B–O bond scission by HF(aq) in the B(OH)2-OSi(OH)3 cluster model of borosilicate glass, microsolvated by 6 extra waters, 1 mol/L etchant, associative route by LC-ωPBE-D3(BJ)/SMD//B3LYP-D4 (remark: this method missed its lab check) → Gibbs energy of the product complex relative to the separated reactants (25 °C) 22.8 kJ/mol
the aqueous cleavage of the Ge-Ge bond of Ge(GeH3)(OH)2-GeH3 (a cluster model of germanium) by OH⁻, no further explicit waters, etchant at 1 mol/L, associative path by ωB97M-V/C-PCM//B3LYP-D4 (remark: this method missed its lab check; with so few waters the separated reactants lie too high, so the etchant seems too reactive) → Gibbs energy of the product complex relative to the separated reactants (25 °C) -39.7 kJ/mol
combined attack of HF and H3O⁺ on a TaO(OH)2-OTaO(OH)2 cluster representing Ta2O5 with Ta–O bond rupture in aqueous medium, reactants plus 3 explicit H2O, preformed etchant complex conc. 1 M, incoming group attaches to the metal first by PBE0-D3(BJ)/SMD//B3LYP-D4 (remark: this method missed its lab check; includes the metal's uptake of water; the metal may hold too few waters; forms with a further bridge, which can be much lower, were left out) → Gibbs energy of the product complex relative to the separated reactants (25 °C) -93.5 kJ/mol
Si-Si bond cleavage in SiH(SiH3)2-SiH3 (a cluster model of silicon) by OH⁻ in aqueous solution, microsolvated by 2 extra waters, 1 mol/L etchant, associative route by PBE0-D3(BJ)/SMD//B3LYP-D4 (remark: this method missed its lab check) → Gibbs energy of the product complex relative to the separated reactants (25 °C) -42.0 kJ/mol
aqueous reaction of the OH⁻ ion with Ti(OH)3-NHTi(OH)3 (a model cluster for the oxidised surface of titanium nitride) that breaks the Ti–N bond, hydrolytic pathway, 1 M etchant, 3 added explicit waters by ωB97M-V/SMD//B3LYP-D4 (remark: this method missed its lab check; includes the metal's uptake of water; the metal may hold too few waters; forms with a further bridge, which can be much lower, were left out) → Gibbs energy of the product complex relative to the separated reactants (25 °C) -116.6 kJ/mol
reaction SiH2(SiH3)-SiH3 + F⁻ (Si-Si cleavage, aqueous, Si cluster model), microsolvated by 4 extra waters, 1 mol/L etchant, associative route by PBE0-D3(BJ)/SMD//B3LYP-D4 (remark: this method missed its lab check) → Gibbs energy of the product complex relative to the separated reactants (25 °C) -4.6 kJ/mol
breaking of the Si-O bond in a cluster model of SiO2, SiF3-OSi(OH)3, on reaction with HF2⁻ in the aqueous phase, microsolvated by 4 extra waters, 1 mol/L etchant, associative route by LC-ωPBE-D3(BJ)/SMD//B3LYP-D4 (remark: this method missed its lab check) → Gibbs energy of the product complex relative to the separated reactants (25 °C) -48.4 kJ/mol
the aqueous cleavage of the Si-Ge bond of SiH-Ge at a corner of a ten-atom cage cut from silicon and capped with H, as on a (111) face, with Si elsewhere (a cluster model of SiGe) by F⁻, 3 further explicit waters, etchant at 1 mol/L, associative path by ωB97M-V/SMD//B3LYP-D4 (remark: this method missed its lab check) → Gibbs energy of the product complex relative to the separated reactants (25 °C) 8.2 kJ/mol
the aqueous cleavage of the Si-O bond of Si(OCH3)2(CH2OC(O)(CH2CH2CH3))-OCH3 by acid hydrolysis with H3O⁺, 3 further explicit waters, etchant at 1 mol/L, associative path by r2SCAN-D4/SMD//B3LYP-D4 (remark: this method missed its lab check; probably too high, as the hydronium must stay beside the bond) → Gibbs energy of the product complex relative to the separated reactants (25 °C) 13.4 kJ/mol
NH3-promoted Si–N hydrolysis of the silicon nitride model cluster Si(NH2)2F-N(SiH3)2 in water, microsolvated by 3 extra waters, 1 mol/L etchant, associative route by ωB97M-V/SMD//B3LYP-D4 (remark: this method missed its lab check) → Gibbs energy of the product complex relative to the separated reactants (25 °C) -41.7 kJ/mol
acidic Si–O hydrolysis (cluster: Si(OSiH3)F2-OSiH3, model for: SiO2, etchant: aq. H3O⁺), microsolvated by 4 extra waters, 1 mol/L etchant, associative route by ωB97M-V/SMD//B3LYP-D4 (remark: this method missed its lab check; probably too high, as the hydronium must stay beside the bond) → Gibbs energy of the product complex relative to the separated reactants (25 °C) 44.4 kJ/mol
the aqueous cleavage of the Si-Si bond of Si(SiH3)(OH)2-SiH3 (a cluster model of silicon) by F⁻, no further explicit waters, etchant at 1 mol/L, associative path by DLPNO-CCSD(T)/CBS//B3LYP-D4 plus ωB97M-V/SMD solvation (remark: this method missed its lab check; with so few waters the separated reactants lie too high, so the etchant seems too reactive) → Gibbs energy of the product complex relative to the separated reactants (25 °C) -146.9 kJ/mol